SbSI [P3m1] by r2SCAN+rVV10 => mass per unit volume 5.03 g/cm^3, formation energy ΔEcp relative to the most competing phases 92 meV atom⁻¹, cohesive energy 2.73 eV/atom; vs experimental value: SbSI (phase not stated): density 5.2 g/cm³ (X-ray)
Cd2Pt4Si [P4/mmm, tetragonal] by r2SCAN => mass per unit volume 15.01 g/cm^3, formation energy ΔEcp relative to the most competing phases 33 meV atom⁻¹, cohesive energy 4.75 eV/atom, Fermi-level density of states 0.25 per eV per atom
Sn4OSe3 [Pmn21, orthorhombic] by r2SCAN+rVV10 => mh* along the heaviest direction 7.59 m_e, splitting between the top two valence bands at the VBM 0.10 eV, smallest splitting between the lowest and next conduction bands near the conduction band minimum 0.59 eV, minimum energy spacing between the highest and second-highest valence bands near the band edge 0.03 eV, mean conduction-band effective mass parallel to the layers 0.64 m_e
BiAuZr6 [Pm-3, cubic] by r2SCAN => V/N 21.9 A^3/atom
NbTiInN4 [Ima2, orthorhombic] by HSE06 => theoretical Eg 1.99 eV
MgLa2O4 [Cmce, orthorhombic] by LDA => V/N 13.1 A^3/atom
Y3Pd2Pt4In3 [C2/m] by PBEsol => formation energy per atom -0.90 eV/atom
LuN6 [P63/m, hexagonal] by r2SCAN, for the best-conducting or the mean polarisation (remark: above a zero of ε1 at 0.42 eV that is too damped to count) => lowest plasmon excitation energy (polarization-averaged or polarized along the best-conducting direction) 1.75 eV